Calculated properties

low-density amorphous structure of InGaZnO4 at 5.53 grams per cubic centimetre, O atom (neighbours Zn at 2.03 Å (which has 4 O), In at 2.12 Å (5 O), Zn at 2.15 Å (5 O), In at 2.16 Å (6 O); 4.91 Å from the defect) at an O vacancy (charge +1; the missing O was bonded to 1 Ga and 2 Zn; nearest metals Ga at 1.8 Å, Zn at 1.9 Å, Zn at 2.2 Å, Zn at 3.2 Å and Zn at 3.5 Å) by DFT-r2SCAN (remark: a learned potential made the glass; this form is never the stable one in HSE06) -> l = 0 component of the spin population in the atom's PAW augmentation sphere 0.008 electrons, p-projected spin density integrated over the atomic PAW sphere 0.082 electrons